DFT results

| Compound | Space group | Functional | Result |
|---|---|---|---|
| Ti5N2 | C2/c | DFT-r2SCAN | mean atomic volume 13.1 Å3/atom |
| SnHgAg₂Te₂S₂ | C2 | DFT-r2SCAN | r2SCAN electron-phonon coupling constant λ at a doping of 0.1 holes per atom 0.45; logarithmic average phonon frequency ω_log at 0.1 holes per atom in r2SCAN 5.9 meV; superconducting Tc from an anisotropic r2SCAN calculation at a hole concentration of 0.1 per atom 0.5 K; r2SCAN superconducting transition temperature at a doping of 0.1 holes per atom 0.4 K |